| formula | method | remark | material density [g/cm^3] | Young's modulus [GPa] | average cation coordination number | mean bond length [Å] | formation energy E_f [eV/atom] |
|---|---|---|---|---|---|---|---|
| a-Zn-Ga-O (cation ratio Zn:Ga = 79:21) | r2SCAN+rVV10 | a learned potential made the glass | 5.327 | 83.9 | 4.13 | 1.957 | -1.64 |